Computed values

- dissociation of gas-phase PH2(SH)⁺ into PH(SH)⁺ and H: ωB97M-V//ωB97X-D3(BJ) (remark: not checked against measurements) energy change on dissociation at 0 K 2.17 eV
- Os (P63/mmc), self-supporting film (orientation (10-10), thickness 0.71 nm), 6 atomic planes, both surfaces ending in Os 0.79 Å above the adjacent plane as cut: PBEsol on rescaled r2SCAN geometries (remark: functionals differ widely on its moments) maximum magnetic moment per atomic site 0.00 μ_B
- BMe3 adsorbed on a free monolayer of MoS2, 0.72 intact molecules per nm²: rev-vdW-DF2//r2SCAN+rVV10 (remark: not checked against measurements) Ead (negative values indicate attraction to the surface) -0.36 eV
- Ti (P63/mmc), slip by 1/3[1-100] on (0001), under 2% tensile biaxial strain in the plane: PBEsol on r2SCAN geometries (remark: not checked against measurements) unstable stacking energy, atoms relaxed only perpendicular to the fault plane 431 mJ/m², generalised stacking fault energy at complete slip, with relaxation restricted to the normal direction 343 mJ/m²
- the gas-phase reaction Al(CH2CHCH2)(CH3)2 → AlH(CH3)2 + CH2CCH2: transition-state theory on r2SCAN-D4//PBE0-D3(BJ) with Lindemann falloff (remark: the same calculation in ωB97M-V missed its lab check on main-group rates; the saddle lies below the separated products; a bond opens before this saddle, over an unknown barrier) log k upper limit (base 10, k in s⁻¹) at 300 °C and 100 Pa N2 -3.0
- Nb3Si (I-4), geometry optimized at the r²SCAN level: PBEsol specific Sharvin conductance, (001) plane 0.203 ×10¹⁵ S/m², specific Sharvin conductance, (100) plane 0.242 ×10¹⁵ S/m², specific Sharvin conductance, (110) plane 0.242 ×10¹⁵ S/m², specific Sharvin conductance, (101) plane 0.219 ×10¹⁵ S/m², specific Sharvin conductance, (111) plane 0.224 ×10¹⁵ S/m²
- clean Si(100)-p(2×2) surface with asymmetric dimers, surface Si atom (bonded to 3 Si, and to N of the adsorbate; 0.2 Å below the adsorbate-free surface's top heavy atom) beside reacted SiH3(NEt2) (split into SiH3 (on Si) and C4H10N (on Si)), surface coverage 0.85 nm⁻²: HSE06 ΔSCF on r2SCAN+rVV10 geometries (remark: its lab check passed, but had no case like this; other products may be lower) Si 2p3/2 core-electron binding energy (CEBE) from the adsorbate-free substrate's vacuum level on a scale anchored to one measured line 104.92 eV, Si 2p3/2 CLS relative to the substrate component 0.62 eV
- bare Cu(111), reaction Ru(tmm)(CO)3 → Ru(tmm)(CO)2* + CO* (Ru(tmm)(CO)3 = tricarbonyl(trimethylenemethane)ruthenium) at a full inhibitor layer of 2,2,6,6-tetramethyl-3,5-heptanedione (enol) (bound by Hthd → C11H19O2* + ½ H2; 1.3 per nm²), 1.48 nm² cell: optB88-vdW//r2SCAN+rVV10 (remark: not checked against measurements; the inhibitors move aside, over an unknown barrier; the top may be a constrained point on the way into the layer) transition-state energy relative to the separated reactants 0.07 eV, increase in TS energy caused by the inhibitor, relative to the uninhibited surface, each at its best site 0.11 eV
- amorphous HfO2 with 6.7 OH per 100 Å² of surface, reaction Hf(NMe2)4 → HfC8H24N4(H)* (in which the surface's O-H bond parts, with what it took from the surface in brackets; Hf(NMe2)4 = tetrakis(dimethylamido)hafnium) at a full inhibitor layer of 1,2,4-triazole (bound by triazole + OH* → C2H2N3* + H2O; 4.2 per nm²), less one molecule per cell,, 1.19 nm² supercell: rev-vdW-DF2//r2SCAN+rVV10 (remark: not checked against measurements; one patch of a glass that a learned potential made; other bonds change too) energy change of reaction from isolated reactants to adsorbed products -1.86 eV
- initially bare amorphous InGaZnO4 slab with 1.7 O/nm² removed and 2 Br added in place of each, reaction O(surface) + Br2(g) → 2 Br(surface) + 1/2 O2(g), 1.16 nm² surface cell: HSE06//r2SCAN+rVV10 (remark: not checked against measurements; one patch of a glass that a learned potential made) ΔEr averaged over coverage from 0 to this value -1.39 eV
- gas-phase dissociative electron attachment e⁻ + AsHMe → AsH⁻ + CH3: B2GP-PLYP-D3(BJ)//ωB97X-D3(BJ) (remark: not checked against measurements) thermochemical onset at 0 K 1.46 eV
- CH2NH2(ads) → CHNH2(ads) + H(ads) on RhAl(110) with mixed Al/Rh termination: optB88-vdW//rev-vdW-DF2 (remark: not checked against measurements) reaction energy relative to isolated adsorbed species, without coadsorbate interactions 0.14 eV
- reaction WOF4* + H* → WOF3* + HF* on the W(110) surface: optB88-vdW//rev-vdW-DF2 (remark: this method puts whole depositions too far uphill) reaction energy relative to isolated adsorbed species, without coadsorbate interactions 0.88 eV
- NH2* → NH* + H* on Mo(110): r2SCAN+rVV10//rev-vdW-DF2 (remark: the same calculation in rev-vdW-DF2 missed its lab check) forward barrier Ea,fwd, referenced to the adsorbed reactant 0.50 eV
- InP (F-43m), uniaxial strain εzz, z ⊥ (100), εxx = εyy = εxy = 0: r²SCAN bond distance r_In–P (bond with the largest elongation, ε_tensile = 33%) 2.867 Å, bond distance r_In–P (bond with the largest elongation, ε_tensile = 36%) 2.897 Å, bond distance r_In–P (bond with the largest elongation, ε_tensile = 39%) 2.928 Å, bond distance r_In–P (bond with the largest elongation, ε_tensile = 42%) 2.959 Å, bond distance r_In–P (bond with the largest elongation, ε_tensile = 45%) 2.991 Å
- α-PbO2-type TiO2 with 2 Ga for Ti and 1 O vacancy in 16 formula units, lowest arrangement found, stress-free, space group P1: r2SCAN+rVV10 (remark: not checked against measurements; the α-PbO2-type cell's phonons weren't tested) smallest of the lattice parameters a, b and c 4.531 Å, middle value of the three lattice constants 4.897 Å, longest lattice parameter 5.493 Å, cell volume per formula unit 30.46 Å³, largest displacement magnitude u_max from ideal positions 0.29 Å